{"compound": "AgCuHgSiTe₄", "space_group": "I4̄", "system": "temperature: 600, bands: hse06, carriers: holes, doping: 19", "method": "strained cells' stresses (r²SCAN)", "AMSET input longitudinal modulus [GPa]": 73}
{"compound": "S₃Sb₂Sn₂Te₂", "space_group": "P3̄m1", "method": "HSE06+D3", "atomic volume [Å³ per atom]": 25.8}